KMg4Sb3 (space group P4/mmm), neutral K vacancy, 32-atom cell, from the pure elements | LDA (remark: doubtful: it includes the strain energy of another functional's geometry) | formation energy: 2.56 eV
V₃Cu (space group Cmmm) | PET-MAD-S 1.6 (machine-learned potential) (remark: without LO-TO splitting) | top zone-centre optical mode: 278 cm⁻¹
Ti₈C₃P₂N₃ (space group P3̄m1) | HSE06 | DOS within ~0.4 eV of E_F: 0.240 states/eV per atom
MgSnAt₄, neutral V_At (next to 1 Mg and 2 Sn) in a sheet, supercell of 36 atoms | PBEsol | conduction band minimum below the vacuum level: 3.96 eV
Sc₂AsSe (space group P4/mmm), neutral As_Se, relative to the pure elements, supercell of 32 atoms | LDA (remark: doubtful: it includes the strain energy of another functional's geometry) | formation energy: 0.54 eV
ZrTaN3 (space group Pnma) | PBEsol (remark: without LO-TO splitting) | top zone-centre optical mode: 756 cm⁻¹
magnesium zirconate (MgZrO₃) (space group R3̄), Li_Mg, 1 of 8 replaced | PBEsol | net μ_spin per cell: 1 Bohr magnetons | maximum atom-resolved spin moment: 0.098 Bohr magnetons
SrPdAl3 (space group I4mm), (100) surface, 6.5 Å film | HSE06 (remark: doubtful) | work function φ: 3.43 eV
MgAgSn (space group I4/mmm) | LDA (remark: doubtful: it includes the strain energy of another functional's geometry) | formation energy per atom: -0.14 eV/atom
CaSn₂Te₃ (space group P3̄m1), (101̄0) facet, 15.4 Å thick layer | LDA | computed E_g: 0.70 eV
CdSnGe2O6 (space group C2/c), (001) surface, 7.9 Å film | LDA (remark: doubtful: it includes the strain energy of another functional's geometry) | surface energy γ: 1.02 J m⁻²
SrHfO3 (space group R-3c), V substituting for Hf, 1 in 6 | MS-PBEl | net μ_spin per cell: 1 Bohr magnetons | maximum atom-resolved spin moment: 0.954 Bohr magnetons
SrZrGeO5 (space group C2/c), neutral O vacancy (site 1 of 3), 32-atom cell | r2SCAN | mean radial displacement of the defect's first coordination shell (positive outward): -0.024 Å | greatest distance moved by any host atom: 0.092 Å
Zr2Se3Te, neutral Se vacancy (site 3 of 3) in a sheet, 24-atom cell, from the pure elements | vdW-DF-cx (remark: doubtful: it includes the strain energy of another functional's geometry) | formation energy: 2.97 eV
Sc₆Sn₂O (space group P3̄m1), (0001) facet, 20.4 Å thick layer | HISS | work function φ: 3.98 eV
Ti₅C₄O (space group Immm), (010) facet, 8.5 Å thick layer | LDA | computed E_g: 0.00 eV
SrCuInSe₃ (space group P2₁/m) | rMS-RPBEl (remark: doubtful: it includes the strain energy of another functional's geometry) | formation energy per atom: -0.87 eV/atom
CaMn₄Ge₆ (space group I4̄2m), (001) facet, 4.4 Å thick layer | r2SCAN | DOS within ~0.2 eV of E_F: 0.691 states/eV per atom | spin polarization near the Fermi level: 1.90 % | maximum atom-resolved spin moment: 4.002 Bohr magnetons
Li₂TlI₃ (space group P4̄m2), neutral Iᵢ, supercell of 48 atoms | rev-vdW-DF2 | computed largest energy gap near the Fermi level: 1.347 eV | computed energy gap between occupied and unoccupied states: 0.104 eV
Fe₃CoPt₂Ni₆ (space group Pm) | PBEsol | DOS within ~0.4 eV of E_F: 1.110 states/eV per atom | spin polarization near the Fermi level: -36.08 % | maximum atom-resolved spin moment: 2.743 Bohr magnetons | excess enthalpy over a mechanical mixture of Pm FePtNi₂ and Pm FeCoNi₂: 7.116 meV atom⁻¹
Nb₄Pt₅Sn₅ (space group P1), Ni_Pt (7-fold site), 1 of 10 replaced | r2SCAN+rVV10 (remark: doubtful: it includes the strain energy of another functional's geometry) | energy of substitution: 0.90 eV
SbAlTe₃ (space group P2₁/m), (010) facet, 6.1 Å thick layer | SCAN | VBM depth below vacuum: 5.52 eV
Ba₃CaO₄ (space group Pm3̄m) | SevenNet-0 (machine-learned potential) (remark: doubtful: the cell and its end members may not have kept one structure) | excess enthalpy over a mechanical mixture of Fm3̄m BaO and Fm3̄m CaO: 129.4 meV atom⁻¹
BeHg₂Te₃ (space group P3m1), neutral V_Hg (site 1 of 4), supercell of 36 atoms | r2SCAN+rVV10 (remark: doubtful) | net μ_spin per cell: 0.000 Bohr magnetons